{"compound": "gaseous TiCl3(AsH3)", "system": "name: (arsine)trichlorotitanium", "method": "ωB97M-V//ωB97X-D3(BJ)", "remark": "not checked against measurements", "ionization energy (adiabatic) [eV]": 7.72}
{"compound": "gaseous (CH3)2CHNHC(N(CH3)2)NC(CH3)2", "method": "ωB97M-V//ωB97X-D3(BJ)", "remark": "not checked against measurements", "ionization energy (adiabatic) [eV]": 4.18}
{"compound": "gaseous CoOF", "system": "name: fluorooxocobalt", "method": "PBE0-D3(BJ)//ωB97X-D3(BJ)", "remark": "not checked against measurements; a ground state's spin is unsure", "ionization energy (adiabatic) [eV]": 11.32}
{"compound": "gaseous ZrCl(OH)", "system": "name: chloro(hydroxo)zirconium", "method": "B2GP-PLYP-D3(BJ)//ωB97X-D3(BJ)", "remark": "not checked against measurements; a ground state's spin is unsure", "ionization energy (adiabatic) [eV]": 6.69, "electron affinity at the fixed neutral geometry [eV]": 0.88, "adiabatic EA [eV]": 1.03}
{"compound": "gaseous NF3", "system": "name: nitrogen trifluoride", "method": "ωB97M-V//ωB97X-D3(BJ)", "remark": "not checked against measurements", "ionization energy (adiabatic) [eV]": 12.44, "AEA to a markedly elongated anion structure [eV]": 1.28}
{"compound": "gaseous GaMe2(SMe2)", "system": "name: (dimethyl sulfide)dimethylgallium", "method": "ωB97M-V//ωB97X-D3(BJ)", "remark": "not checked against measurements", "ionization energy (adiabatic) [eV]": 4.89}
{"compound": "gaseous CH2FCHF", "system": "name: 1,2-difluoroethyl radical", "method": "CCSD(T)//ωB97X-D3(BJ)", "ionization energy (adiabatic) [eV]": 8.52}
{"compound": "gaseous BH2(NHMe2)", "system": "name: (dimethylamine)dihydridoboron", "method": "ωB97M-V//ωB97X-D3(BJ)", "remark": "not checked against measurements", "ionization energy (adiabatic) [eV]": 5.18}
{"compound": "gaseous GeHF2Cl", "system": "name: chlorodifluorogermane", "method": "B2GP-PLYP-D3(BJ)//ωB97X-D3(BJ)", "remark": "not checked against measurements", "ionization energy (adiabatic) [eV]": 11.98, "adiabatic EA [eV]": 0.94, "anion VDE [eV]": 3.14}
{"compound": "gaseous GaEt", "system": "name: ethylgallium", "method": "ωB97M-V//ωB97X-D3(BJ)", "remark": "not checked against measurements", "ionization energy (adiabatic) [eV]": 7.38}
{"compound": "gaseous ZrS", "system": "name: zirconium monosulfide", "method": "B2GP-PLYP-D3(BJ)//ωB97X-D3(BJ)", "remark": "not checked against measurements; a ground state's spin is unsure", "ionization energy (adiabatic) [eV]": 6.84}
{"compound": "gaseous RuI2", "system": "name: ruthenium diiodide", "method": "r2SCAN-D4//ωB97X-D3(BJ)", "remark": "not checked against measurements; a ground state's spin is unsure", "ionization energy (adiabatic) [eV]": 8.50}
{"compound": "gaseous CHF2CFCHF2", "method": "ωB97M-V//ωB97X-D3(BJ)", "remark": "not checked against measurements", "ionization energy (adiabatic) [eV]": 9.30}
{"compound": "gaseous TiCl(NEt2)", "system": "name: chloro(diethylamido)titanium", "method": "ωB97M-V//ωB97X-D3(BJ)", "remark": "not checked against measurements", "ionization energy (adiabatic) [eV]": 6.32}
{"compound": "gaseous TiBr", "system": "name: titanium monobromide", "method": "ωB97M-V//ωB97X-D3(BJ)", "remark": "not checked against measurements", "ionization energy (adiabatic) [eV]": 6.90, "electron affinity at the fixed neutral geometry [eV]": 1.16, "adiabatic EA [eV]": 1.23, "anion VDE [eV]": 1.28}
{"compound": "gaseous NiCl2(cod)", "system": "name: dichloro(1,5-cyclooctadiene)nickel", "method": "ωB97M-V//ωB97X-D3(BJ)", "remark": "not checked against measurements; spin-contaminated", "adiabatic ionisation energy to the rearranged cation [eV]": 8.47}
{"compound": "gaseous n-C4F9", "system": "name: nonafluorobutyl radical", "method": "r2SCAN-D4//ωB97X-D3(BJ)", "ionization energy (adiabatic) [eV]": 8.95}
{"compound": "gaseous ZrCl4", "system": "name: zirconium tetrachloride", "method": "B2GP-PLYP-D3(BJ)//ωB97X-D3(BJ)", "remark": "not checked against measurements", "ionization energy (adiabatic) [eV]": 11.29, "electron affinity at the fixed neutral geometry [eV]": 0.92, "adiabatic EA [eV]": 1.53, "anion VDE [eV]": 2.14}
{"compound": "gaseous Mo(C4H6)(CO)2", "system": "name: (butadiene)dicarbonylmolybdenum", "method": "PBE0-D3(BJ)//ωB97X-D3(BJ)", "remark": "not checked against measurements; a ground state's spin is unsure", "ionization energy (adiabatic) [eV]": 7.12}
{"compound": "gaseous MoBr5", "system": "name: molybdenum pentabromide", "method": "ωB97M-V//ωB97X-D3(BJ)", "remark": "not checked against measurements; unsure, as CCSD(T) disagrees; a ground state's spin is unsure", "ionization energy (adiabatic) [eV]": 9.10}
{"compound": "gaseous Si(SiCl3)Cl2", "system": "name: dichloro(trichlorosilyl)silicon", "method": "CCSD(T)//ωB97X-D3(BJ)", "ionization energy (adiabatic) [eV]": 7.54}
{"compound": "gaseous Pt(CO)3", "system": "name: tricarbonylplatinum", "method": "PBE0-D3(BJ)//ωB97X-D3(BJ)", "ionization energy (adiabatic) [eV]": 8.57}
{"compound": "gaseous Ti(O)H2", "system": "name: dihydridooxotitanium", "method": "CCSD(T)//ωB97X-D3(BJ)", "remark": "not checked against measurements; a large triples correction", "adiabatic ionisation energy to the rearranged cation [eV]": 7.46}
{"compound": "gaseous MeCp", "system": "name: methylcyclopentadienyl radical", "method": "ωB97M-V//ωB97X-D3(BJ)", "remark": "a ground state's spin is unsure", "ionization energy (adiabatic) [eV]": 8.00}
{"compound": "gaseous GeFI", "system": "name: fluoroiodogermylene", "method": "PBE0-D3(BJ)//ωB97X-D3(BJ)", "remark": "not checked against measurements", "ionization energy (adiabatic) [eV]": 9.38, "adiabatic EA [eV]": 1.45}
{"compound": "gaseous Al(NH2)3", "system": "name: triamidoaluminium", "method": "r2SCAN-D4//ωB97X-D3(BJ)", "remark": "not checked against measurements", "ionization energy (adiabatic) [eV]": 8.56}
{"compound": "gaseous SbO2", "system": "name: antimony dioxide", "method": "PBE0-D3(BJ)//ωB97X-D3(BJ)", "remark": "not checked against measurements; a ground state's spin is unsure", "ionization energy (adiabatic) [eV]": 9.98}
{"compound": "gaseous AlEtCl", "system": "name: chloro(ethyl)aluminium", "method": "PBE0-D3(BJ)//ωB97X-D3(BJ)", "ionization energy (adiabatic) [eV]": 6.91}
{"compound": "gaseous RuO2F", "system": "name: fluorodioxoruthenium", "method": "r2SCAN-D4//ωB97X-D3(BJ)", "remark": "not checked against measurements; the double hybrid and the other functionals disagree; a ground state's spin is unsure", "ionization energy (adiabatic) [eV]": 10.59}
{"compound": "gaseous RuO2I", "system": "name: iododioxoruthenium", "method": "CCSD(T)//ωB97X-D3(BJ)", "remark": "not checked against measurements; a ground state's spin is unsure", "ionization energy (adiabatic) [eV]": 9.73}
{"compound": "gaseous GaHEt2", "system": "name: diethylhydridogallium", "method": "B2GP-PLYP-D3(BJ)//ωB97X-D3(BJ)", "remark": "not checked against measurements", "ionization energy (adiabatic) [eV]": 8.27}
{"compound": "gaseous Hf(iPr)(OMe)2", "system": "name: isopropyldimethoxohafnium", "method": "ωB97M-V//ωB97X-D3(BJ)", "remark": "not checked against measurements", "adiabatic ionisation energy to the rearranged cation [eV]": 5.46}